First-principles data

According to r²SCAN + transition-state theory with a kT/h prefactor, a C dangling bond (backed by three Si, a C adatom over a second-layer C) near the interface of SiO2 on the polar faces of 4H-SiC (0.5 Å into the amorphous SiO2 from interface 1, the Si face, (0001), of 4H-SiC against SiO2, total charge 0, reaction: C• + H2 → C-H + H) (remark: one path at one site in one model; the released atom ends up bonded, not free; the same calculation in HSE06 missed its lab check) has a log10 of the ZPE-corrected forward rate constant in s⁻¹ at 125 °C of 7.0, a log10 of the ZPE-corrected forward rate constant in s⁻¹ at 400 °C of 9.6, a log10 of the reverse-reaction rate per second with zero-point vibrational energy correction, 125 °C of -18.5 and a log10 of the reverse-reaction rate per second with zero-point vibrational energy correction, 400 °C of -5.4.
At the r²SCAN + transition-state theory with a kT/h prefactor level, a Si dangling bond (backed by three Si, a centre of the Pb family) near the interface of SiO$_2$ on pseudomorphic Si$_{0.75}$Ge$_{0.25}$(110) with the in-plane lattice constant of Si (0.9 Å into the Si0.75Ge0.25 from interface 1, total charge +1, reaction: Si-H + H on an anion → bare Si + H2) (remark: one path at one site in one model; the same calculation in HSE06 missed its lab check) shows a log10 of the ZPE-corrected forward rate constant in s⁻¹ at 125 °C of 6.6, a log10 of the ZPE-corrected forward rate constant in s⁻¹ at 400 °C of 9.4, a log10 of the reverse-reaction rate per second with zero-point vibrational energy correction, 125 °C of 7.6 and a log10 of the reverse-reaction rate per second with zero-point vibrational energy correction, 400 °C of 10.0.
According to r²SCAN + transition-state theory with a kT/h prefactor, a Si dangling bond (backed by three Si, a centre of the Pb family) near the interface of SiO$_2$ on (001) silicon (model 2) (1.1 Å into the Si from interface 1, total charge 0, reaction: Si• + H2 → Si-H + H) (remark: one path at one site in one model; the released atom ends up bonded, not free; the same calculation in HSE06 missed its lab check) has a log10 of the ZPE-corrected forward rate constant in s⁻¹ at 125 °C of 3.7 and a log10 of the ZPE-corrected forward rate constant in s⁻¹ at 400 °C of 7.7.
According to HISS + transition-state theory with a kT/h prefactor, an O vacancy near the interface of amorphous SiO2 on amorphous InGaZnO4 (model 2) (1.3 Å into the amorphous InGaZnO4 from interface 2, total charge +2, reaction: H in the O vacancy + H on a nearby anion → the vacancy + H2) (remark: one path at one site in one model; the reactants have a lower arrangement; not checked against measurements) has a log10 of the ZPE-corrected forward rate constant in s⁻¹ at 125 °C of 8.7 and a log10 of the ZPE-corrected forward rate constant in s⁻¹ at 400 °C of 10.7.
At the HISS + transition-state theory with a kT/h prefactor level, N_2O≡Si dangling bond near the Si(001)/Si$_4$O$_5$N$_2$ interface (1.9 Å into the amorphous Si4O5N2 from interface 1, total charge +1, reaction: Si-H + H on an anion → bare Si + H2) (remark: one path at one site in one model; the bonds that change differ from those named; the reactants have a lower arrangement; not checked against measurements) shows a log10 of the ZPE-corrected forward rate constant in s⁻¹ at 125 °C of 0.7 and a log10 of the ZPE-corrected forward rate constant in s⁻¹ at 400 °C of 5.9.
According to RPBE + transition-state theory with a kT/h prefactor, near-interface oxygen vacancy in a-Al$_2$O$_3$/a-InGa$_3$Zn$_2$O$_8$ (0.3 Å into the amorphous InGa3Zn2O8 from interface 1, total charge 0, reaction: the O vacancy + H2 → 2 H on its cations) (remark: one path at one site in one model; not checked against measurements) has a log10 of the ZPE-corrected forward rate constant in s⁻¹ at 125 °C of -3.2 and a log10 of the ZPE-corrected forward rate constant in s⁻¹ at 400 °C of 3.6.
At the HSE06 + transition-state theory with a kT/h prefactor level, regular hafnium-oxygen bond near the interface of amorphous HfO$_2$ on amorphous SiO$_2$ (2.1 Å into the amorphous HfO2 from interface 1, total charge 0, reaction: among the atoms of Hf-O + NH3, a step that breaks Hf-O, Hf-O, Hf-O, Hf-O, Hf-O, Hf-O, Hf-O and N-H and forms Hf-O, Hf-N, Hf-O and O-H) (remark: one path at one site in one model; a more direct path may be much lower; an end point may not be fully relaxed; more than one step, with one saddle converged; not checked against measurements) shows a log10 of the ZPE-corrected forward rate constant in s⁻¹ at 125 °C of -18.8 and a log10 of the ZPE-corrected forward rate constant in s⁻¹ at 400 °C of -5.6.
According to r²SCAN + transition-state theory with a kT/h prefactor, a Si dangling bond (back-bonded to two Ge and one O) near the HfO$_2$/SiO$_2$/Si$_{0.75}$Ge$_{0.25}$(001) interface with Si$_{0.75}$Ge$_{0.25}$ strained to Si (0.4 Å into the Si0.75Ge0.25 from interface 4, the lower (001) face of Si0.75Ge0.25 against SiO2, total charge 0, reaction: Si• + H2O → Si-OH + H) (remark: one path at one site in one model; the released atom ends up bonded, not free; not checked against measurements) has a log10 of the ZPE-corrected forward rate constant in s⁻¹ at 125 °C of -6.7 and a log10 of the ZPE-corrected forward rate constant in s⁻¹ at 400 °C of 1.6.